| Formula | Space group | Theory | Result |
|---|---|---|---|
| Ti5TaC3 | C2/m | r2SCAN | states at the Fermi level per eV per atom of its element (Ti 3d) 0.77; states at the Fermi level per eV per atom of its element (Ta 5d) 0.49; states at the Fermi level per eV per atom of its element (C 2p) 0.055 |
| Ca2GaRhO6 | P21/c | r2SCAN | states at the Fermi level per eV per atom of its element (Ca 3d) 0.039; states at the Fermi level per eV per atom of its element (Ga 4s) 0.011; states at the Fermi level per eV per atom of its element (Ga 4p) 0.033; states at the Fermi level per eV per atom of its element (Rh 4d) 1.73; states at the Fermi level per eV per atom of its element (O 2p) 0.25 |